Computed values

| formula | space group | method | remark | mixing energy relative to Ag2PbO2 and Ag2SrO2 in the C2/c structure [meV/atom] |
|---|---|---|---|---|
| Ag4SrPbO4 | C2 | PBEsol | doubtful: the cell and its end members may not have kept one structure | 0.349 |